Simulation summary

Q: What does DFT (PBE) give for CoAsO$_{4}$ (P2$_{1}$/c)?
A: The ρ is 5.88 g/cm3, the formation energy ΔE$_{cp}$ relative to the most competing phases is 5 meV per atom and the crystal binding energy relative to isolated atoms is 4.46 eV per atom.

Q: What does DFT (PBE) give for D03-type V$_{3}$Ga?
A: The ρ is 6.64 g/cm3, the formation energy ΔE$_{cp}$ relative to the most competing phases is 47 meV per atom, the crystal binding energy relative to isolated atoms is 4.82 eV per atom and the density of states at the Fermi energy is 0.09 per eV per atom.
In experiments on V3Ga (Pm-3n), the density is 6.64 g/cm³ (x-ray lattice parameters).

Task: estimate the DFT (r2SCAN) result for CsCrF$_{4}$ (P$\bar{6}$2m).
Answer: ρ 4.20 g/cm3, formation energy ΔE$_{cp}$ relative to the most competing phases -24 meV per atom and crystal binding energy relative to isolated atoms 4.44 eV per atom

Task: estimate the r²SCAN+U+rVV10 result for LuMnFeO$_{4}$ (R3m).
Answer: ρ 6.66 g/cm3 and formation energy ΔE$_{cp}$ relative to the most competing phases 37 meV per atom

Task: estimate the r²SCAN+rVV10 result for CsKHgCl$_{4}$ (Ama2).
Answer: ρ 3.56 g/cm3, formation energy ΔE$_{cp}$ relative to the most competing phases 46 meV per atom and crystal binding energy relative to isolated atoms 2.78 eV per atom

Task: estimate the DFT (r2SCAN) result for CaPdZnP$_{2}$ (I$\bar{4}$m2).
Answer: ρ 5.32 g/cm3, crystal binding energy relative to isolated atoms 3.60 eV per atom and density of states at the Fermi energy 0.408 per eV per atom

Q: What does r²SCAN+rVV10 give for AlZrTe (P-3m1)?
A: The ρ is 5.50 g/cm3, the formation energy ΔE$_{cp}$ relative to the most competing phases is 204 meV per atom, the crystal binding energy relative to isolated atoms is 4.71 eV per atom and the density of states at the Fermi energy is 0.49 per eV per atom.

Task: estimate the DFT (PBE) result for LuGeF5 (P21).
Answer: ρ 5.11 g/cm3, formation energy ΔE$_{cp}$ relative to the most competing phases 19 meV per atom and crystal binding energy relative to isolated atoms 5.13 eV per atom